First-principles data

WC predicts that PdCoSi4 (P4/mmm) has a calculated band gap of 0.00 eV.
DFT-r2SCAN predicts that Hf4CN3 (C2/m) (started as C2/m (form 1)) has a shortest distance from Hf to another atom of 2.221 Å.